Calculated properties

Crystal; System; Functional; Remark; Electron binding energy of occupied level 14, numbered downward from the highest with degenerate levels taken together [eV]; Electron binding energy of occupied level 15, numbered downward from the highest with degenerate levels taken together [eV]; Electron binding energy of occupied level 16, numbered downward from the highest with degenerate levels taken together [eV]; Electron binding energy of occupied level 17, numbered downward from the highest with degenerate levels taken together [eV]; Electron binding energy of occupied level 18, numbered downward from the highest with degenerate levels taken together [eV]; Electron binding energy of occupied level 19, numbered downward from the highest with degenerate levels taken together [eV]
gaseous SnMe3(dmae); name: (2-dimethylaminoethoxo)trimethyltin; G0W0@ωB97X-D3(BJ)//ωB97X-D3(BJ); not checked against measurements; 15.3; 16.0; 16.5; 19.2; 20.9; 21.7